Within a dielectric-dependent hybrid + SOC, the junction between BaSnxTi1−xO3 (x = 0.25) and barium titanate, coherently strained to (001)-oriented BaSn0.25Ti0.75O3 (remark: this method failed a lab check: barrier for electrons) is found to have a conduction band lineup (BaTiO3 measured from BaSn0.25Ti0.75O3) of -0.0146 eV.